{"compound": "P on the Si site near the interface of SiO2 on Si(001)", "system": "z = 2.7 Å into Si, with z = 0 at interface 1", "method": "TASK", "remark": "one site in one model; includes a wider rearrangement of the stack; the same calculation in HSE06 missed its lab check", "ε(+1/0) − E_VBM, Si [eV]": 0.42}
{"compound": "Ag at the Cu(111)/α-Al2O3(0001) coincidence interface with O-terminated α-Al2O3", "system": "one solute per 0.72 nm² of interface, lattice-matched at 13:4 surface cells with a 13.9° twist, mismatch strain of -4.2% and -4.2% taken up by Al2O3", "method": "DFT-r2SCAN", "remark": "this method missed its lab check; an idealized interface, with no sites tried inside the Al2O3; the host has moments that may be an artifact; the conductor would break within itself first; the fracture surfaces are metastable; the bare oxygen-rich face may have a lower form", "Rice-Wang change in cleavage work per impurity atom (negative when embrittling), impurity left on the Cu side of the cleaved interface [eV]": -0.87, "segregation-induced change in ideal work of fracture per unit area, solute ending up on the Cu fracture surface [J/m²]": -0.19}